* triclinic C₂₀H₁₄ClN (P1̄, No. 2): r2SCAN+rVV10 shifted to the HSE06 gap refractive index at long wavelengths 1.89, electronic permittivity 3.58, refractive index at 589 nm 1.98, birefringence at long wavelengths 0.494, birefringence at 589 nm 0.606, Abbe number 12
* C12H12CrO6 (R3c): r2SCAN+rVV10 nearest neighbours (H–C) 1.08 Å, nearest neighbours (C–O) 1.17 Å, nearest neighbours (Cr–C) 1.81 Å
* orthorhombic LaZn₂AsN (Cmcm, No. 63): r²SCAN resistivity times mean free path along worst axis 172 ×10⁻¹⁶ Ω m²
* rhombohedral Sc₃S₂ (R3̄m, No. 166): r²SCAN mean Bader basin volume (Sc) 16.3 Å³, mean Bader basin volume (S) 24.4 Å³
* orthorhombic Rb₂Hg₂Bi (Immm, No. 71): r2SCAN+rVV10 field gradient Vzz (Rb) -1.30 ×10²¹ V/m², field gradient's asymmetry (Rb) 0.78, quadrupole coupling size (Rb) 4.20 MHz, highest NQR line (Rb) 2.31 MHz, field gradient Vzz (Bi) -50.0 ×10²¹ V/m², field gradient's asymmetry (Bi) 0.49
* Ba2LaPaAs4 (P2/m): r2SCAN+rVV10 shifted to the HSE06 gap calculated onset above band gap 0.31 eV, onset of direct absorption at 10 per μm 1.25 eV, direct absorption at 589 nm 32 per μm, efficiency of an ideal solar cell 0.5 μm thick by direct absorption 11.1 %
* monoclinic Cs₂Cu₃VF₁₂ (C2/m, No. 12): r2SCAN+U electron effective mass 4.50 electron masses
* monoclinic TiNiPd₃ (C2/m, No. 12): r²SCAN unscreened plasma energy of free electrons 3.43 eV, least unscreened plasma energy over polarisations 3.01 eV, lowest plasmon 8.84 eV, sunlight absorbed by an opaque piece 37 %, daylight through a 10 nm film 12 %, width of hyperbolic range 0.00 eV
* monoclinic Cs₂ZnFe₃F₁₂ (C2/m, No. 12): r2SCAN+U magnetic moment 0.22 μB per atom
* BaSnO3 (P21/c): r²SCAN electrons per atom (filled shells, O 2p) 5.2, band centre from the valence band top (filled shells, O 2p) -1.60 eV
* cubic NiAuBi (F4̄3m, No. 216): r²SCAN unscreened plasma energy of free electrons 6.27 eV, lowest plasmon 12.98 eV, plasmonic quality −ε1/ε2 at 633 nm 0.18, sunlight absorbed by an opaque piece 34 %, daylight through a 10 nm film 19 %, mean interband ε2 from 800 to 2500 nm 31
* monoclinic NbAu₈Al₂ (C2/m, No. 12): r²SCAN unscreened plasma energy of free electrons 4.44 eV, least unscreened plasma energy over polarisations 3.65 eV, plasmonic quality −ε1/ε2 at 633 nm 0.34, sunlight absorbed by an opaque piece 33 %, daylight through a 10 nm film 20 %, width of hyperbolic range 0.00 eV